Simulation summary

compound & symmetry & case & method & remark & result \\
\hline
HfZrO4 & Pc & vacancy of O next to interstitial H, polar orthorhombic phase, Hf and Zr in alternate (001) planes, charge -3, at a 3-fold site of O, C1 symmetry, atom: the defect's H, with 2 Zr, 1 Hf and 1 O as neighbours & r2SCAN & - & highest single-atom vibrational wavenumber with all other atoms frozen 1596 1/cm; Einstein wavenumber along the intermediate principal axis (all other atoms fixed) 1127 1/cm; single-atom vibrational frequency in the softest direction with all other atoms frozen 771 1/cm \\
β-silicon nitride & - & pair made of a substitutional germanium impurity at the silicon site and a substitutional oxygen impurity at the nitrogen site, charge -1, Cs symmetry, atom: the defect's O, with 2 Si as neighbours & PBEsol at r2SCAN's lattice & - & highest single-atom vibrational wavenumber with all other atoms frozen 876 1/cm \\
silicon & - & fluorine interstitial, charge +1, C2 symmetry, atom: the defect's F, with 2 Si as neighbours & r2SCAN & - & highest single-atom vibrational wavenumber with all other atoms frozen 552 1/cm; Einstein wavenumber along the intermediate principal axis (all other atoms fixed) 117 1/cm; single-atom vibrational frequency in the softest direction with all other atoms frozen 106 1/cm \\
gallium nitride & - & pair made of a substitutional silicon impurity at the gallium site and a hydrogen interstitial, charge 0, Cs symmetry, atom: the defect's H, with 1 Si and 2 Ga as neighbours & r2SCAN & - & highest single-atom vibrational wavenumber with all other atoms frozen 1743 1/cm; Einstein wavenumber along the intermediate principal axis (all other atoms fixed) 1439 1/cm; single-atom vibrational frequency in the softest direction with all other atoms frozen 1317 1/cm \\
monoclinic hafnium oxide & - & pair made of a substitutional carbon impurity at the oxygen site and a substitutional tungsten impurity at the hafnium site, charge -2, at a 4-fold site of O, C1 symmetry, atom: the defect's C, with 1 W and 3 Hf as neighbours & r2SCAN & - & highest single-atom vibrational wavenumber with all other atoms frozen 818 1/cm; Einstein wavenumber along the intermediate principal axis (all other atoms fixed) 634 1/cm; single-atom vibrational frequency in the softest direction with all other atoms frozen 578 1/cm \\
α-quartz silica & - & pair made of a substitutional carbon impurity at the silicon site and a sodium interstitial, charge 0, C1 symmetry, atom: the defect's C, with 3 O as neighbours & r2SCAN & - & highest single-atom vibrational wavenumber with all other atoms frozen 1074 1/cm; Einstein wavenumber along the intermediate principal axis (all other atoms fixed) 936 1/cm; single-atom vibrational frequency in the softest direction with all other atoms frozen 730 1/cm \\
alpha-Al2O3 & R-3c & C on Al's site next to a vacancy of O, charge +1, C1 symmetry, atom: the defect's C, with 2 O as neighbours & r2SCAN & - & highest single-atom vibrational wavenumber with all other atoms frozen 944 1/cm; Einstein wavenumber along the intermediate principal axis (all other atoms fixed) 888 1/cm; single-atom vibrational frequency in the softest direction with all other atoms frozen 496 1/cm \\
4H-silicon carbide & - & pair made of a hydrogen interstitial and a nitrogen interstitial, 4H polytype, charge 0, Cs symmetry, atom: the defect's H, with 1 C as neighbours & r2SCAN & - & highest single-atom vibrational wavenumber with all other atoms frozen 2868 1/cm; Einstein wavenumber along the intermediate principal axis (all other atoms fixed) 1466 1/cm; single-atom vibrational frequency in the softest direction with all other atoms frozen 1080 1/cm \\
bixbyite indium oxide & - & pair made of a substitutional silicon impurity at the indium site and a hydrogen interstitial, charge +2, C1 symmetry, atom: the defect's Si, with 4 O as neighbours & r2SCAN & - & highest single-atom vibrational wavenumber with all other atoms frozen 600 1/cm; Einstein wavenumber along the intermediate principal axis (all other atoms fixed) 581 1/cm; single-atom vibrational frequency in the softest direction with all other atoms frozen 510 1/cm \\
germanium & - & sulfur on a lattice site, at the measured lattice, charge +2, Td symmetry, atom: the defect's S, with 4 Ge as neighbours & RPBE & - & Einstein frequency along the stiffest axis (all other atoms fixed, 64-site supercell, single k-point) 224 1/cm \\
HfSiO4 & I41/amd & F on O's site next to a vacancy of O, charge -2, Cs symmetry, atom: the defect's F, with 2 Hf, 1 O and 1 Si as neighbours & r2SCAN & - & highest single-atom vibrational wavenumber with all other atoms frozen 439 1/cm; Einstein wavenumber along the intermediate principal axis (all other atoms fixed) 346 1/cm; single-atom vibrational frequency in the softest direction with all other atoms frozen 186 1/cm \\
monoclinic zirconia & - & pair made of a native oxygen interstitial and a native oxygen interstitial, charge +2, C1 symmetry, atom: the defect's O with the shorter distance to its nearest O, with 2 O and 2 Zr as neighbours & r2SCAN & - & highest single-atom vibrational wavenumber with all other atoms frozen 645 1/cm; Einstein wavenumber along the intermediate principal axis (all other atoms fixed) 520 1/cm; single-atom vibrational frequency in the softest direction with all other atoms frozen 347 1/cm \\
aluminum nitride & - & pair made of a substitutional carbon impurity at the nitrogen site and a substitutional germanium impurity at the aluminum site, charge +1, Cs symmetry, atom: the defect's C, with 1 Ge and 3 Al as neighbours & HSE06 at r2SCAN's lattice & - & highest single-atom vibrational wavenumber with all other atoms frozen 765 1/cm \\
hexagonal boron nitride & - & substitutional carbon impurity at the boron site, at the measured lattice, charge +1, D3h symmetry, atom: the defect's C, with 3 N as neighbours & HSE06 & - & highest single-atom vibrational wavenumber with all other atoms frozen 1221 1/cm \\
beta-gallium oxide & - & substitutional phosphorus impurity at the gallium site, charge +2, at a 4-fold site of Ga, Cs symmetry, atom: the defect's P, with 4 O as neighbours & r2SCAN & - & highest single-atom vibrational wavenumber with all other atoms frozen 729 1/cm; Einstein wavenumber along the intermediate principal axis (all other atoms fixed) 714 1/cm; single-atom vibrational frequency in the softest direction with all other atoms frozen 687 1/cm \\
orthorhombic disilicon dinitride oxide & Cmc2_1 & pair made of a nitrogen-on-oxygen antisite and an oxygen-on-nitrogen antisite, charge 0, C1 symmetry, atom: the defect's N, with 2 Si as neighbours & r2SCAN & - & highest single-atom vibrational wavenumber with all other atoms frozen 1216 1/cm; Einstein wavenumber along the intermediate principal axis (all other atoms fixed) 444 1/cm; single-atom vibrational frequency in the softest direction with all other atoms frozen 304 1/cm \\
zinc blende SiGe & - & pair made of a fluorine interstitial and an oxygen interstitial, an ordered alloy, charge -1, Cs symmetry, atom: the defect's F, with 1 Si as neighbours & r2SCAN & the defect has a further local mode, which wasn't calculated & highest single-atom vibrational wavenumber with all other atoms frozen 388 1/cm; Einstein wavenumber along the intermediate principal axis (all other atoms fixed) 284 1/cm; single-atom vibrational frequency in the softest direction with all other atoms frozen 224 1/cm \\